DFT results

Crystal & Functional & Remark & Result \\
\hline
adsorbate cyclo[CH(SiH)CHCHCHCH] on a CoSi$_{2}$(110) slab with Co and Si both in the terminating layer & rev-vdW-DF2 & - & longest C-C bond length within the adsorbate 1.55 Å \\
CH3C(CH2)CH3 adsorbed on Al-terminated Al3Ti(110) & rev-vdW-DF2 & - & longest C-C bond length within the adsorbate 1.50 Å \\
Ru(CH$_{3}$C(CH)C(CH$_{2}$)CH$_{3}$)(CO)$_{3}$ adsorbed on the Ru(10-11) surface & rev-vdW-DF2 & some starts fell apart, so it may be short-lived & longest C-C bond length within the adsorbate 1.51 Å; longest C-O bond length within the adsorbate 1.31 Å \\